DFT results

Crystal & Symmetry & System & Theory & Theoretical band-gap energy [eV] \\
\hline
TiTcNiAl & F-43m & - & r2SCAN meta-GGA & 0.00 \\
MgCdSTe & Amm2 & - & HSE06 hybrid DFT & 0.00 \\
SrCaMg2Ag4 & Pmm2 & +2.4% biaxial strain in the (010) plane, other dimensions held & r2SCAN+rVV10 & 0.00 \\
RuRh4Ni5 & P3m1 & +2.25% biaxial strain in the (0001) plane, other dimensions held & GGA-PBEsol & 0.00 \\